Calculated properties

We ran PBEsol on r2SCAN+rVV10 geometries on a rhombohedral HfO$_{2}$ (111) slab model (space group R3, No. 146, 5 cation layers, no substrate) (indexed on a 5.1 × 5.1 × 5.1 Å cell, with 1 × (OH⁻ added on the positive face and H⁺ added on the negative face) per 44 Å² cell, faces named by its polarization as cut) (remark: not checked against measurements; the film left that phase as it relaxed, and what it became depends on the search; rough, as the bare film leaves this phase) and found that its formation energy per pair of surface charges from the clean film and H$_{2}$O (negative when energetically favoured) is -2.244 eV. When one Pb atom on free-standing pristine monolayer 1H-WSe2 is calculated with HSE06+rVV10 on r2SCAN+rVV10 geometries (remark: the same calculation in r2SCAN+rVV10 missed its lab check), the maximum binding energy over all sites, relative to the free atom (positive = bound) is 0.95 eV and the energy at the penetration transition state, referenced to the free atom is 5.14 eV. When the reaction BH3(g) → BH2* + H* (dissociative adsorption; BH2 goes to the Sn atom and H to the Si atom) at the two atoms of one dimer (bare Si and bare Sn) on clean Si(001)-2×1 (2.36 nm² cell) is calculated with HSE06-D3(BJ)//r2SCAN+rVV10 (remark: r2SCAN+rVV10 missed its lab check on barriers), the E$_{a}$ from the adsorbed state is 0.25 eV, the ΔE$_{TS}$ with reactants at infinite separation as reference is -1.33 eV and the reverse barrier is 0.27 eV. We ran LAK on r2SCAN geometries on an O atom (bonded to 3 In and 1 Ga; 3.52 Å from the defect) at interstitial H (charge -1; as a hydroxyl; nearest metals Zn at 2.3 Å, Ga at 2.4 Å, In at 2.6 Å, In at 2.6 Å and In at 2.9 Å) in amorphous InGaZnO_x (In/Ga/Zn molar ratio 10/1/1) (remark: such values missed their lab check; a learned potential made the glass; it may ionize in a larger cell; metals trap two of the electrons, and in HSE06 such forms are almost never as stable as charge +1; includes a lasting rearrangement of the glass) and found that its ¹⁷O NMR quadrupolar coupling parameter C_Q is -2.88 MHz. When an interstitial Cl atom in alpha-tin monoxide is calculated with DD-RSH-CAM, the nearest-neighbour Cl–Sn distance, charge state +1 is 2.32 angstrom. We ran ωB97M-V//ωB97X-D3(BJ) on the ion-pair process [CuCl]2(g) + e⁻ → CuCl⁺(g) + CuCl⁻(g) + e⁻ (remark: not checked against measurements) and found that its thermodynamic energy threshold E$_{thr}$ at 0 K is 10.94 eV. When CH2NH adsorbed on Mo(321) is calculated with rev-vdW-DF2, the shortest C–Mo bond length between adsorbate and surface is 2.32 angstrom, the shortest H–Mo bond length between adsorbate and surface is 2.11 angstrom, the shortest N–Mo bond length between adsorbate and surface is 2.12 angstrom, the maximum C-H bond length within the adsorbate is 1.15 angstrom, the carbon–nitrogen bond length in the adsorbate is 1.46 angstrom and the nitrogen–hydrogen bond length in the adsorbate is 1.03 angstrom. When the etch step (*Si)GeH2(OH) + H2O(g) → *SiH + GeH2(OH)2(g) (H2O breaking the last Ge-Si back bond) on (111) surface of silicon with every outermost atom terminated by a single hydrogen atom (1.15 nm² slab model) is calculated with RPBE//r2SCAN+rVV10 (remark: not checked against measurements; the reference surface relaxed to a lower form), the ΔE$_{ads}$ prior to reaction (< 0 when bound) is -0.12 eV, the relative energy of the separated products (separated reactants = 0) is -0.10 eV, the final-state energy relative to the separated reactants (products still adsorbed) is -0.02 eV and the E$_{des}$ of the gaseous product is -0.09 eV. We ran rev-vdW-DF2//r2SCAN+rVV10 on the ligand transfer F* + SiHCl(CH3)2 → Cl* + SiHF(CH3)2, which hands Cl to a top Zn atom (originally bonded to 4 F and 1 O) on fluorinated wurtzite ZnO(10-10), with 11.9 F per nm² (1.34 nm² cell) (remark: r2SCAN+rVV10 missed its lab check on barriers; a lower path may exist; the surface is metastable, as it has a lower form) and found that its E$_{a}$ from the adsorbed state is 0.52 eV, its saddle-point energy relative to the separated reactants is 0.09 eV, its E$_{a}$,rev (from the adsorbed products) is 0.89 eV and its largest cumulative energy rise from any state to a later one on the reaction and desorption pathway is 0.52 eV. We ran PBEsol on HSE06 geometries on O at the As position in ZB gallium arsenide (charge 0, spin 1/2, about C3v symmetry, nucleus: As with 4 Ga at 2.44 to 2.46 Å, 2.46 Å from the atom with the most spin, mean of 3 alike) (remark: this charge is never the stable one) and found that its ⁷⁵As nuclear quadrupole coupling constant is 23.5 MHz and its atomic spin population (Voronoi partitioning) is 0.045 electrons. We ran transition-state theory on r2SCAN+rVV10 on the reaction Hf(NEtMe)4 → Hf(NEtMe)3* + NEtMe* (Hf(NEtMe)4 = tetrakis(ethylmethylamido)hafnium) at a full inhibitor layer of 3-hexyne (bound by hexyne → C6H9* + ½ H2; 3.4 per nm²), less one molecule per cell, on clean W(110) (in-plane cell area 1.48 nm², pressure of the gas 10 Pa) (remark: not checked against measurements; from a constrained structure, not a true saddle; the final products' energy is unknown; with estimated vibrations) and found that its base-10 logarithm of the per-site net rate in s⁻¹ at 150 °C, assuming no competing reactions is -50.8, its base-10 logarithm of the per-site net rate in s⁻¹ at 250 °C, assuming no competing reactions is -42.5 and its base-10 logarithm of the per-site net rate in s⁻¹ at 350 °C, assuming no competing reactions is -36.8. When dicarbonyl(methylcyclopentadienyl)(nitrosyl)molybdenum adsorbed on a full inhibitor layer of (dimethylamino)trimethylsilane (bound by SiMe3(NMe2) + H* → SiC3H9* + C2H7N; 2.7 per nm²) on a-Al$_{2}$O$_{3}$ with an OH site density of 7.2 sites/nm² (slab cell with a surface area of 1.11 nm²) is calculated with HSE06-D3(BJ)//r2SCAN+rVV10 (remark: not checked against measurements; one patch of a glass that a learned potential made; the slab has a lower form), the molecular E$_{ads}$, negative for exothermic adsorption is -0.81 eV. When La,Sc-codoped polar orthorhombic (Pca2_1) HfO$_{2}$ with La on 3.12% and Sc on 3.12% of the cation sites and compensating vacancies on 1.56% of the O sites (stress-free, Hf$_{30}$LaScO$_{63}$ SQS supercell, one configuration) is calculated with r2SCAN meta-GGA (remark: not checked against measurements), the a-axis length is 5.256 angstrom, the lattice constant b is 5.037 angstrom and the lattice parameter c is 5.083 angstrom. When an O vacancy occupied by a single H atom in amorphous In-Ga-Zn-O (In:Ga:Zn = 2:1:2) (averaged across sites) is calculated with DD-PBE0 (remark: a learned potential made the glass; not checked against measurements; leaves out sites that trap nothing, so probably too deep for the whole film; some of its traps are shallow in r2SCAN, and may ionise in a larger cell), the charge-state transition level (+/-) under the CBM is -0.46 eV and the trap depth below E$_{C}$ of the (+1/-1) level, after any downhill migration hop in each charge state is -0.61 eV. When the reaction BuSH → SH* + C4H9* (BuSH = butanethiol) on Ru(0001), with a full layer of H in fcc hollows (1.01 nm² cell) is calculated with RPBE//r2SCAN+rVV10 (remark: not checked against measurements), the ΔE, separated reactants → adsorbed products, annealed surface is 1.50 eV. We ran LAK on r2SCAN geometries on an O atom (bonded to 3 In; 3.50 Å from the defect) at interstitial H (charge +1; as a hydroxyl; nearest metals In at 2.7 Å, In at 2.7 Å, Ga at 2.9 Å, In at 3.6 Å and Ga at 4.0 Å) in amorphous InGaZnO4 of low density (5.53 g/cm³) (remark: such values missed their lab check; a learned potential made the glass) and found that its ¹⁷O NMR quadrupolar coupling parameter C_Q is 4.98 MHz.